PbAs2O6 in #162, Pb-site Pr, under the most favorable growth conditions for the defect by r²SCAN with HSE06 band edges => formation energy with Fermi level in mid gap 0.80 eV
B-Nb2O5 in C2/c, F on O's site, site 8f at 0.11 0.45 0.97, in the growth that favours it most by r²SCAN with HSE06 band edges (remark: further charges may be stable) => formation energy with Fermi level in mid gap -1.24 eV
tetragonal Zn2GaPN4 in I-4, Ga_i center, atomic chemical potentials pinned by the products of host decomposition by r²SCAN with HSE06 band edges => formation energy with Fermi level in mid gap 5.50 eV
monoclinic aluminum vanadium oxide AlVO4 in C2/m, Mo_V center, under the most favorable growth conditions for the defect by r²SCAN with HSE06 band edges (remark: further charges may be stable) => formation energy with Fermi level in mid gap -0.80 eV
2H-MoS2 in P63/mmc, N on S's site, in the growth that favours it most by r²SCAN+rVV10 with HSE06 band edges => formation energy with Fermi level in mid gap 1.19 eV
orthorhombic magnesium mercury oxide Mg3HgO4 in Cmmm, La_Hg center, atomic chemical potentials pinned by the products of host decomposition by r²SCAN with HSE06 band edges (remark: further charges may be stable) => formation energy with Fermi level in mid gap 1.33 eV
monoclinic strontium tin vanadium oxide SrSnV2O8 in C2/c, Al_Sn center, under the most favorable growth conditions for the defect by r²SCAN with HSE06 band edges => formation energy with Fermi level in mid gap 0.85 eV
SrSF in Cmce, O on F's site, in the growth that favours it most by r²SCAN with HSE06 band edges (remark: further charges may be stable) => formation energy with Fermi level in mid gap 0.04 eV
cubic Ba2InSbO6 in Fm-3m, W_Sb center, under the most favorable growth conditions for the defect by r²SCAN with HSE06 band edges (remark: further charges may be stable; Its formation energy is below zero at every Fermi level, so either the crystal takes up this defect in bulk, or a competing phase that would limit it isn't listed) => formation energy with Fermi level in mid gap -1.82 eV
BaWO4-II, N_O center, 4e site at (0.22, 0.73, 0.55), most favorable growth conditions for the defect by r²SCAN with HSE06 band edges => formation energy with Fermi level in mid gap 2.20 eV
WMoO6 in Amm2, Nb on Mo's site, in the growth that favours it most by r²SCAN with HSE06 band edges => formation energy with Fermi level in mid gap 1.29 eV
orthorhombic calcium tin oxide Ca2SnO4 in Imma, Sb_Sn center, under the most favorable growth conditions for the defect by r²SCAN with HSE06 band edges (remark: further charges may be stable) => formation energy with Fermi level in mid gap -0.80 eV
tetragonal hafnium zirconium oxide Hf3ZrO8 in I-42m, N_O center, most favourable growth environment for this defect, position 8i, (x, y, z) = (0.25, 0.25, 0.1) by r²SCAN with HSE06 band edges (remark: further charges may be stable) => formation energy with Fermi level in mid gap 1.18 eV
rutile GeO2, Ge_i center, under the most favorable growth conditions for the defect by r²SCAN with HSE06 band edges (remark: further charges may be stable) => formation energy with Fermi level in mid gap 2.53 eV
BaSrO2 in R-3m, interstitial H, in the growth that favours it most by r²SCAN with HSE06 band edges => formation energy with Fermi level in mid gap 0.40 eV
triclinic hafnium titanium oxide HfTiO4 in P-1, vanadium on the Hf site, under the most favorable growth conditions for the defect by r²SCAN with HSE06 band edges (remark: further charges may be stable) => formation energy with Fermi level in mid gap 0.75 eV
orthorhombic-I HfO2 in Pbca, N on O's site, site 8c at 0.13 0.71 0.37, in the growth that favours it most by r²SCAN with HSE06 band edges => formation energy with Fermi level in mid gap 1.65 eV
X2-Lu2SiO5 in C2/c, As on Si's site, in the growth that favours it most by r²SCAN with HSE06 band edges => formation energy with Fermi level in mid gap 0.62 eV
monoclinic barium tin oxide Ba2Sn3O8 in C2/m, Ba_Sn center, Wyckoff position 4h (0, 0.26, 0.5), at the chemical potential limit most favourable to the defect by r²SCAN with HSE06 band edges (remark: further charges may be stable) => formation energy with Fermi level in mid gap 4.01 eV
rhombohedral zinc indium gallium oxide ZnInGaO4 in R3m, H_O center, 3a position (0, 0, 0.36), optimal growth conditions for forming this defect by r²SCAN with HSE06 band edges (remark: further charges may be stable) => formation energy with Fermi level in mid gap -0.04 eV
orthorhombic lithium niobium oxide LiNb3O8 in Cmcm, Cl_O center, Wyckoff position 4c at (0, 0.92, 0.25), growth conditions giving the defect its lowest formation energy by r²SCAN with HSE06 band edges (remark: further charges may be stable) => formation energy with Fermi level in mid gap -0.63 eV
rhombohedral magnesium aluminum titanium oxide MgAl2TiO6 in R3, Nb_Ti center, under the most favorable growth conditions for the defect by r²SCAN with HSE06 band edges (remark: further charges may be stable) => formation energy with Fermi level in mid gap -0.51 eV
tetragonal barium zirconium nitride BaZrN2 in P4/nmm, Ba_Zr center, under the most favorable growth conditions for the defect by r²SCAN with HSE06 band edges => formation energy with Fermi level in mid gap 2.43 eV
monoclinic Ca4SiN4 in P21/c, v_Si center, under the most favorable growth conditions for the defect by r²SCAN with HSE06 band edges => formation energy with Fermi level in mid gap 4.13 eV
tetragonal barium zirconium oxide Ba4Zr3O10 in I4/mmm, Cl_O center, 4e site at (0, 0, 0.21), most favorable growth conditions for the defect by r²SCAN with HSE06 band edges (remark: further charges may be stable) => formation energy with Fermi level in mid gap -0.35 eV
triclinic yttrium hafnium oxide Y4Hf3O12 in P-1, Al_Hf center, most favourable growth environment for this defect, position 2i, (x, y, z) = (0.49, 0.99, 0.75) by r²SCAN with HSE06 band edges (remark: further charges may be stable) => formation energy with Fermi level in mid gap 0.69 eV
monoclinic BaMoO3(SeO3) in P21/c, La_Ba center, under the most favorable growth conditions for the defect by r²SCAN with HSE06 band edges (remark: further charges may be stable) => formation energy with Fermi level in mid gap 0.94 eV
orthorhombic lead zirconium titanium oxide Pb5ZrTi4O15 in Cmm2, Al_Ti center, 4e site at (0, 0.1, 0.45), most favorable growth conditions for the defect by r²SCAN with HSE06 band edges => formation energy with Fermi level in mid gap 0.20 eV
alpha-Al2O3 in R-3c, Re on Al's site, in the growth that favours it most by r²SCAN with HSE06 band edges => formation energy with Fermi level in mid gap 2.72 eV
triclinic Hf2ON2 in P1, C_N center, 1a position (0.98, 0.2, 0.92), optimal growth conditions for forming this defect by r²SCAN with HSE06 band edges => formation energy with Fermi level in mid gap 2.49 eV
orthorhombic calcium titanium oxide Ca2TiO4 in Pnma, Al_Ti center, under the most favorable growth conditions for the defect by r²SCAN with HSE06 band edges (remark: further charges may be stable) => formation energy with Fermi level in mid gap 0.21 eV
trigonal barium cadmium tantalum oxide Ba3CdTa2O9 in P-3m1, H_i center, under the most favorable growth conditions for the defect by r²SCAN with HSE06 band edges => formation energy with Fermi level in mid gap 0.74 eV